Computed values

thermal ALD of W on W(110) using WBr5 and HCOOH, doses: 10 Pa for 2 s then 100 Pa for 10 s, with 5 s purges; a mean-field microkinetic model on optB88-vdW//rev-vdW-DF2 (worse than guessing on published processes) (remark: this model missed its lab check; saturation is unsure, as dense layers rebuild the surface; no growth of W, with solid W17O47 favoured; that may be false, as this functional puts deposition too far uphill; the outcome rests on a by-product's vapour pressure, which is very unsure); net per-cycle W growth at 200 °C: 0.00 atoms/nm²